First-principles data

Calculations on o-HfO2 (Pca2_1) anion-codoped with N (3.12% of the anion sites) and F (3.12% of the anion sites) (zero stress, Hf32O60N2F2 supercell, homogeneous switching with the polar and spacer layers exchanging roles) with r2SCAN (remark: not checked against measurements) yield an energy of the reversed state relative to the start, with the dopants left in place of 51.5 meV per formula unit and a spontaneous polarization (half the charge switched along c) of 48.8 μC/cm². Calculations on the gas-phase ligand exchange TiF4 + SiCl(CH3)3 → TiClF3 + SiF(CH3)3 with ωB97M-V//ωB97X-D3(BJ) (remark: not checked against measurements) yield a reaction enthalpy at 298 K of -9.9 kJ/mol, a Gibbs energy of reaction at 100 °C and 1 bar of -14.6 kJ/mol, a Gibbs energy of reaction at 200 °C and 1 bar of -15.7 kJ/mol, a Gibbs energy of reaction at 300 °C and 1 bar of -16.9 kJ/mol and a Gibbs energy of reaction at 400 °C and 1 bar of -18.0 kJ/mol. Calculations on an O vacancy with added H and OH near the interface of SiO2 on the polar faces of 4H-SiC (0.9 Å into the amorphous SiO2 from interface 1, the Si face, (0001), of 4H-SiC against SiO2) with r2SCAN (remark: one site in one model; one charge is only metastable; a lower structure may be missing; the same calculation in HSE06 missed its lab check) yield a transition level above valence band of 4H-SiC (0/-1) of 3.15 eV, a transition level above valence band of 4H-SiC (0/-2) of 3.15 eV and a transition level above valence band of 4H-SiC (-1/-2) of 3.14 eV. Calculations on polar orthorhombic (Pca21) Hf0.75Zr0.25O2 with Gd on 6.25% of the cation sites and compensating vacancies on 1.56% of the O sites (stress-free, one quasi-random Hf23Zr7Gd2O63 cell, single domain, axis 1 the long one and 3 along the polarization as counted from fluorite) with r2SCAN (remark: not checked against measurements) yield an elastic constant C11 of 359 GPa, an elastic constant C22 of 386 GPa, an elastic constant C33 of 383 GPa, an elastic constant C23 of 126 GPa, an elastic constant C13 of 109 GPa and an elastic constant C12 of 140 GPa. With r2SCAN + one-dimensional multiphonon theory with HSE06 coupling, we obtain for an oxygen vacancy defect complexed with a scandium dopant on a hafnium site in ordered Hf0.5Zr0.5O2 in Pc, monoclinic (on the O sublattice with 2 Hf and 2 Zr neighbours, average bond length 2.19 Å, total magnetization 1 μB for q = -2 and 0 μB for q = -3, in a metastable structure at q = -3) (remark: the pair isn't bound at some charges; one charge would lose its carrier to a band; such values missed their lab check badly, and real capture can be far faster) a direct multiphonon capture cross-section at 300 K (electron capture at charge -2) of 2.4e-23 cm². Calculations on the surface reaction Si3H8_ad → SiH3SiH2SiH2_ad + H_ad on Si-terminated Mo3Si(110) in the presence of 5.9 coadsorbed I per nm² (surface cell area 1.35 nm²) with harmonic transition-state theory on rev-vdW-DF2 (remark: this method missed its lab check on clean surfaces' barriers; it may split as it lands; the barrier may be far too high, as the top wasn't joined to the reactant; getting through the layer probably has a higher barrier; no saddle, as the path falls straight to the products) yield a log10 of the forward rate constant in s⁻¹ (200 °C) of 2.5, a log10 of the forward rate constant in s⁻¹ (300 °C) of 4.0 and a log10 of the forward rate constant in s⁻¹ (400 °C) of 5.1. With r2SCAN, we obtain for an O atom (bonded to 2 In and 1 Ga; 3.88 Å from the defect) at an O vacancy holding two H (charge +2; as one H on metal and a hydroxyl; the missing O was bonded to 2 In and 2 Ga; nearest metals Ga at 2.0 Å, In at 2.3 Å, Ga at 2.3 Å, In at 3.0 Å and In at 3.3 Å) in amorphous indium gallium oxide with an atomic In:Ga ratio of 1:1 (remark: not checked against measurements; a learned potential made the glass; without the cell's charged background, about 0.2 eV higher per unit of positive charge; with the core hole its sign may differ) an initial-state O 1s binding-energy shift (relative to its element's mean in the defect-free film) of -0.83 eV and an initial-state O 1s binding-energy shift (relative to the same atom without the defect) of 0.01 eV. With r2SCAN+rVV10, we obtain for initially bare α-Al2O3(1-102), after adsorbing 8.2 HBr per nm² (1.22 nm² cell) (remark: a rebuilt layer, which a real surface needn't reach; from a provisional projection) a mean Br-Al ICOHP (added Br bonded to 1 Al) of -5.96 eV and a mean Br-Al bond order ICOBI (added Br bonded to 1 Al) of 0.77. Calculations on the etch step *GeF + HF(g) → *GeF-F + H (on 1 O) (HF splitting its H-F bond) on fluorinated tetragonal (rutile) GeO2(110) with surface densities of 5.6 nm⁻² terminal F and 5.6 nm⁻² bridging F (1.07 nm² surface cell) with r2SCAN+rVV10 (remark: sensitive to the slab's thickness) yield a zero-point correction to the adsorption energy before reaction of 0.06 eV. With r2SCAN with half a core hole, we obtain for an O atom (neighbours Ga at 1.85 Å (which has 4 O), In at 2.16 Å (5 O), In at 2.24 Å (3 O); 3.08 Å from the defect) at an O vacancy (charge 0; the missing O was bonded to 3 In; nearest metals In at 1.6 Å, In at 2.2 Å, In at 2.6 Å, In at 2.8 Å and Ga at 3.0 Å) in amorphous indium gallium oxide with an atomic In:Ga ratio of 3:1 (remark: such values missed their lab check; a learned potential made the glass) a shift of the onset of the O K-edge absorption (relative to the same atom without the defect) of -0.35 eV and a shift of the centroid of the O K-edge absorption (relative to the same atom without the defect) of -0.29 eV. Calculations on an O atom (bonded to 2 In and 1 Zn at 2.06 to 2.20 Å) in In-Ga-Zn oxide (amorphous, 4:1:1 metal atomic ratio) (defect-free quenched configuration #7) with r2SCAN (remark: such values missed their lab check; a learned potential made the glass) yield a quadrupole coupling C_Q of ¹⁷O of -3.14 MHz and a field-gradient asymmetry η of 0.86. Calculations on a C atom (in C5HCuF6O2; bonded to 3 F and C; one of 2 alike) of the adsorbed product of the step O-H* + Cu(hfac)2 → O-Cu(hfac)* + Hhfac on α-cristobalite SiO2(101) surface with 4.9 single silanol groups per nm² (coverage 0.61 × 10¹⁴ cm⁻²) with r2SCAN on r2SCAN+rVV10 geometries (remark: the product may have lower forms) yield a Bader charge of C (ground state) of 1.89 e, a Bader charge of C (with the core hole, counting its charge) of 0.91 e and an adsorbate's gain of Bader electrons with the core hole (which overstates the charge transfer) of 0.18. Calculations on a rearranged configuration of clean monoclinic ZrO2(001) after HBr adsorption at 5.6 molecules/nm² (1.07 nm² surface cell) with r2SCAN+rVV10 (remark: a rebuilt layer, which a real surface needn't reach) yield a mean Bader charge before the modification (surface Zr bonded to 1 Br of the added atoms) of 2.61 e, a mean Bader charge after the modification (surface Zr bonded to 1 Br of the added atoms) of 2.63 e, a mean length of the intact back bonds to O before the modification (surface Zr bonded to 1 Br of the added atoms) of 2.115 Å and a mean length of the intact back bonds to O after the modification (surface Zr bonded to 1 Br of the added atoms) of 2.126 Å. Calculations on a Zn atom (with a share of the trapped electrons; neighbours O at 1.93, 2.04 and 2.14 Å; nearest metal In at 2.77 Å; 3.76 Å from the defect) at interstitial H (charge -1; as a hydroxyl; nearest metals Zn at 2.5 Å, Zn at 2.7 Å, In at 2.8 Å, In at 2.8 Å and In at 3.0 Å) in amorphous indium zinc oxide with an atomic In:Zn ratio of 1:1 with r2SCAN ΔSCF (remark: not checked against measurements; a learned potential made the glass; it may ionize in a larger cell; metals trap two of the electrons, and in HSE06 such forms are almost never as stable as charge +1; without the cell's charged background, about 0.2 eV higher per unit of positive charge) yield a core-level Zn 2p binding-energy shift (relative to its element's mean in the defect-free film) of 0.41 eV. Calculations on the reaction H2O* → OH* + H* on Ru(10-15) precovered with 1.2 dmpd per nm² (1.69 nm² cell, dmpd: 2,4-dimethylpentadienyl) with harmonic transition-state theory on optB88-vdW//rev-vdW-DF2 (remark: the same calculation in rev-vdW-DF2 missed its lab check on clean surfaces' barriers) yield a log10 of the forward rate constant in s⁻¹ (200 °C) of 7.9, a log10 of the forward rate constant in s⁻¹ (300 °C) of 8.7, a log10 of the forward rate constant in s⁻¹ (400 °C) of 9.3 and a log10 of the backward rate constant in s⁻¹ (300 °C, per site at unit coverages) of 1.3. With RPBE//rev-vdW-DF2, we obtain for CH3C(CH2)NH2(a) → CH3C(CH)NH2(a) + H(a) on CoSi2(110)-Co/Si an activation barrier from the adsorbed reactant of 1.32 eV and an energy of the transition state relative to the gas-phase reactant of 0.66 eV.